r2SCAN+U gives Cs4Mn3(AsF6)F9 (P4/nmm) a calculated least direct gap of 3.63 eV.
DFT-HSE06 gives GeV2O5 (C2/c) a calculated least direct gap of 2.64 eV and a calculated band gap with spin-orbit coupling of 2.62 eV.
DFT-r2SCAN gives BO3Y (R-3c) a calculated least direct gap of 5.80 eV.
As measured, MnO6Sr2W (cubic, (NH4)3FeF6 type, Fm-3m) has a density of 6.59 g/cm³ (calculated from lattice constant). DFT-HSE06 gives MnO6Sr2W (P21/c) a calculated least direct gap of 3.18 eV and a density of 6.56 g/cm³.
DFT-HSE06 gives CaAl2O4 (P63) a calculated least direct gap of 5.99 eV.
r2SCAN+U predicts that BaCo2GeO6 (Cmcm) has a calculated least direct gap of 3.35 eV.
DFT-r2SCAN gives N3Sc2V (P63/mmc) a calculated least direct gap of 0.53 eV.
DFT-HSE06 predicts that Bi3CaLi3Sr2 (P63/mcm) has a calculated least direct gap of 1.23 eV.
DFT-r2SCAN predicts that Ca3MgSn2 (Pmn21) (non-spin-polarized) has a calculated least direct gap of 0.32 eV.
r2SCANh predicts that CaO2V (R-3m) has a calculated least direct gap of 3.04 eV and a density of 4.44 g/cm³.
DFT-HSE06 gives Cs2InLiMgSn3 (C2/m) a calculated least direct gap of 0.95 eV and a calculated band gap with spin-orbit coupling of 0.62 eV.
DFT-r2SCAN predicts that tetragonal CsN3 (I4/mcm) has a calculated least direct gap of 4.65 eV.
DFT-HSE06 predicts that Cs2PbSn (C2/c) has a calculated least direct gap of 1.46 eV.
DFT-HSE06 predicts that ScOsO4 (I41md) has a calculated least direct gap of 1.68 eV, a density of 7.29 g/cm³ and an energy above competing phases of -21 meV/atom.
DFT-r2SCAN predicts that Cu3InO6 (P2/m) has a calculated least direct gap of 0.67 eV.
DFT-r2SCAN gives beta-berlinite (AlO4P) a calculated least direct gap of 6.25 eV.
r2SCAN+U predicts that InTiO3 (P21/c) has a calculated least direct gap of 1.95 eV.
DFT-HSE06 predicts that ScPS4 (Pnna) has a calculated least direct gap of 3.10 eV.
r2SCAN+U gives Hf2NiO6Sr (P21/m) a calculated least direct gap of 3.24 eV.
DFT-r2SCAN predicts that Ba2BeO5Sr2 (P212121) has a calculated least direct gap of 3.76 eV.
r2SCAN+U+rVV10 gives FeHMnO3 (Cmc21) a calculated least direct gap of 1.10 eV.
DFT-HSE06 predicts that BaHgIn2Te4 (P4/nbm) has a calculated least direct gap of 0.50 eV.
r2SCANh predicts that Ge2N2O (C2/m) has a calculated least direct gap of 2.50 eV, a calculated band gap with spin-orbit coupling of 2.30 eV, a density of 6.20 g/cm³ and an energy above competing phases of 120 meV/atom.
r2SCAN+rVV10 predicts that GeO5W (P21) has a calculated least direct gap of 1.82 eV.